Computed values

Ca3PBrCl2 (P4/mmm)
functional: r²SCANh
calculated energy gap: 2.65 eV

Sn₂Zn₄S₃Se₃ (Cm)
functional: HSE06@PBE
calculated energy gap: 1.33 eV

Au₅MgP (P4/mmm)
functional: r²SCAN
enthalpy of formation: -0.13 eV/atom

AlGaIn₄N₆ (P3), +3% shear strain between [11-20] and [1-100]
functional: r²SCAN
mean NN distance: 2.006 Å
min. Al–1NN distance: 1.873 Å
longest Al–neighbour distance in the first coordination sphere: 1.946 Å